Simulation summary

compound, symmetry, theory, bulk modulus B [GPa]
GdKMo2O6, P4/mmm, PET-OMat-S (machine-learned potential), 158